Calculations on TaMoFeCoSi2 [Pmn2_1] with r²SCAN+rVV10 yield a volume of 12.7 Å³/atom. With DFT (r2SCAN), we obtain for Ni6Cd2TlSn2 [P-3m1] a volume of 16.3 Å³/atom.